Within HSE06 with spin–orbit coupling, holes in BiInS (C2/m) is found to have a thermoelectric power (TEP) at 600 K with doping of 1e+18 per cubic centimetre of 346 μV K⁻¹, a thermoelectric power (TEP) at 600 K with doping of 1e+19 per cubic centimetre of 358 μV K⁻¹, a thermoelectric power (TEP) at 600 K with doping of 1e+20 per cubic centimetre of 175 μV K⁻¹ and a thermoelectric power (TEP) at 600 K with doping of 1e+21 per cubic centimetre of 32 μV K⁻¹.

Free holes in Ta₂Mo₂O₁₁ (R3̄m) was studied in HSE06 with spin–orbit coupling, where its thermoelectric power (TEP) at 600 K with doping of 1e+18 per cubic centimetre equals 826 μV K⁻¹, its thermoelectric power (TEP) at 600 K with doping of 1e+19 per cubic centimetre equals 628 μV K⁻¹, its thermoelectric power (TEP) at 600 K with doping of 1e+20 per cubic centimetre equals 430 μV K⁻¹ and its thermoelectric power (TEP) at 600 K with doping of 1e+21 per cubic centimetre equals 231 μV K⁻¹.

Negative charge carriers (e⁻) in BiTaO₄ (I4₁/a) was studied in r2SCAN with spin–orbit coupling, where its thermoelectric power (TEP) at 600 K with doping of 1e+18 per cubic centimetre equals -821 μV K⁻¹, its thermoelectric power (TEP) at 600 K with doping of 1e+19 per cubic centimetre equals -622 μV K⁻¹, its thermoelectric power (TEP) at 600 K with doping of 1e+20 per cubic centimetre equals -424 μV K⁻¹ and its thermoelectric power (TEP) at 600 K with doping of 1e+21 per cubic centimetre equals -228 μV K⁻¹.

Free holes in C₉H₇NaO₇ (P1̄) was studied in HSE06 with spin–orbit coupling, where its thermoelectric power (TEP) at 600 K with doping of 1e+18 per cubic centimetre equals 702 μV K⁻¹, its thermoelectric power (TEP) at 600 K with doping of 1e+19 per cubic centimetre equals 504 μV K⁻¹, its thermoelectric power (TEP) at 600 K with doping of 1e+20 per cubic centimetre equals 305 μV K⁻¹ and its thermoelectric power (TEP) at 600 K with doping of 1e+21 per cubic centimetre equals 104 μV K⁻¹.